Calculated properties

Within DFT-PBEsol, a neutral Si antisite on the Co site (Si_{Co}) in epsilon-cobalt monosilicide (cell size N_atoms = 32) is found to have a mean outward NN displacement Δr around the defect of 0.023 Å and a maximum host-atom displacement of 0.144 Å.

Within DFT-PBEsol, a neutral Rb vacancy (V_{Rb}) in cubic CsRbSnI6 (space group F-43m) (cell size N_atoms = 36) is found to have a mean outward NN displacement Δr around the defect of 0.080 Å and a maximum host-atom displacement of 0.080 Å.

A neutral Pt vacancy (V_{Pt}) (site 1 of 3) in trigonal IrPt3Al6 (space group P3m1) (cell size N_atoms = 30) was studied in DFT-PBEsol, where its mean outward NN displacement Δr around the defect equals -0.006 Å and its maximum host-atom displacement equals 0.082 Å.

A neutral Ti vacancy in TiSb2 (space group I4/mcm) (24-atom cell) was studied in DFT-r2SCAN, where its mean outward NN displacement Δr around the defect equals 0.028 Å and its maximum host-atom displacement equals 0.092 Å.

Within DFT-PBEsol, a neutral Sn vacancy (V_{Sn}) in orthorhombic SnSiO4 (space group Cmmm) (biaxial ε∥ = -1.5% on (010) ≡ {110}_tet, 24 atoms/cell) is found to have a mean outward NN displacement Δr around the defect of 0.010 Å and a maximum host-atom displacement of 0.220 Å.

Within DFT-PBE, a neutral Ag vacancy (V_{Ag}) in orthorhombic AgAl (space group Pmmn) (32-atom supercell at -1.2% (010) epitaxial strain) is found to have a mean outward NN displacement Δr around the defect of -0.059 Å and a maximum host-atom displacement of 0.109 Å.

A neutral Ni vacancy (V_{Ni}) (next to 8 Co, 2 Mn and 2 Ni) in tetragonal MnCo4Ni3 (space group P-4m2) (cell size N_atoms = 32) was studied in DFT-PBEsol, where its mean outward NN displacement Δr around the defect equals -0.028 Å and its maximum host-atom displacement equals 0.059 Å.

A neutral W vacancy in TaWS3Te (space group P3m1) (24-atom cell) was studied in r²SCAN+D3(BJ), where its mean outward NN displacement Δr around the defect equals -0.096 Å and its maximum host-atom displacement equals 0.302 Å.

Within DFT-PBEsol, a neutral Ge vacancy in V6GaGe (space group Pm-3) (32-atom cell) is found to have a mean outward NN displacement Δr around the defect of 0.014 Å and a maximum host-atom displacement of 0.037 Å.

Within DFT-PBEsol, a neutral P vacancy (V_{P}) in Nowotny–Juza lithium zinc phosphide (cell size N_atoms = 24) is found to have a mean outward NN displacement Δr around the defect of -0.092 Å and a maximum host-atom displacement of 0.364 Å.

Within PBE+D3(BJ), a neutral Sn-on-Zr antisite in Hf2Zr2SnS10 (space group P-3m1) (45-atom cell) is found to have a mean outward NN displacement Δr around the defect of 0.024 Å and a maximum host-atom displacement of 0.028 Å.

Within r²SCAN+rVV10, a neutral Ge vacancy (site 2 of 2) in Ge2BiSbTe5 (space group R3m) (36-atom cell) is found to have a mean outward NN displacement Δr around the defect of 0.055 Å and a maximum host-atom displacement of 0.340 Å.

A neutral Te-on-Mn antisite in MnZnTe2 (space group R3m) (28-atom cell) was studied in DFT-PBEsol (remark: not the ground state), where its mean outward NN displacement Δr around the defect equals 0.277 Å and its maximum host-atom displacement equals 1.256 Å.

A neutral N vacancy (V_{N}) (next to 4 Sc and 2 Y) in orthorhombic Y3Sc4InN8 (space group Pmmm) (cell size N_atoms = 32) was studied in DFT-PBEsol, where its mean outward NN displacement Δr around the defect equals 0.085 Å and its maximum host-atom displacement equals 0.119 Å.

A neutral N vacancy (V_{N}) (site 5 of 5) in rhombohedral In2Ga3N5 (space group R3m) (cell size N_atoms = 30) was studied in DFT-PBEsol, where its mean outward NN displacement Δr around the defect equals 0.020 Å and its maximum host-atom displacement equals 0.129 Å.

Within DFT-r2SCAN, a neutral Si vacancy (V_{Si}) (site 1 of 5) in monoclinic Co3Ni2Si10 (space group C2/m) (cell size N_atoms = 45) is found to have a mean outward NN displacement Δr around the defect of -0.121 Å and a maximum host-atom displacement of 0.125 Å.

A neutral Al-on-Ga antisite in InGaAlAs3 (space group Imm2) (30-atom cell) was studied in DFT-PBEsol, where its mean outward NN displacement Δr around the defect equals 0.001 Å and its maximum host-atom displacement equals 0.005 Å.

Within PBE+D3(BJ), a neutral Se vacancy (V_{Se}) in orthorhombic Mo2S3Se (space group Pmn2_1) (cell size N_atoms = 24) is found to have a mean outward NN displacement Δr around the defect of -0.046 Å and a maximum host-atom displacement of 0.053 Å.

Within DFT-PBEsol, a neutral O vacancy (V_{O}) (next to 2 Hf and 1 Ti) in monoclinic Hf2ZrTiO8 (space group Pm) (cell size N_atoms = 24) is found to have a mean outward NN displacement Δr around the defect of 0.008 Å and a maximum host-atom displacement of 0.145 Å.

Within DFT (LDA), a neutral O vacancy (V_{O}) (next to 1 Sc and 3 Zn) in rhombohedral InScZnO4 (space group R3m) (cell size N_atoms = 28) is found to have a mean outward NN displacement Δr around the defect of -0.071 Å and a maximum host-atom displacement of 0.160 Å.

Within DFT-PBEsol, a neutral Si vacancy in orthorhombic PtSi (space group Pnma) (32-atom cell) is found to have a mean outward NN displacement Δr around the defect of -0.007 Å and a maximum host-atom displacement of 0.159 Å.

A neutral Te antisite on the Zn site (Te_{Zn}) in tetragonal zinc telluride (space group I-4m2) (32-atom supercell at -1% (001) epitaxial strain) was studied in DFT-PBE, where its mean outward NN displacement Δr around the defect equals 0.300 Å and its maximum host-atom displacement equals 0.429 Å.

Within DFT-PBEsol, a neutral Ga antisite on the Co site (Ga_{Co}) in full-Heusler Co2MnGa (cell size N_atoms = 32) is found to have a mean outward NN displacement Δr around the defect of 0.059 Å and a maximum host-atom displacement of 0.082 Å.

A neutral N vacancy (V_{N}) in tetragonal zirconium nitride (space group I4/mmm) (32-atom supercell at +3% (001) epitaxial strain) was studied in DFT-PBE, where its mean outward NN displacement Δr around the defect equals 0.065 Å and its maximum host-atom displacement equals 0.087 Å.